At the PBEsol level, Sn$_{4}$InSr (Immm, #71) shows a lowest optical phonon at the zone centre (negative if imaginary) of 47.69 cm⁻¹.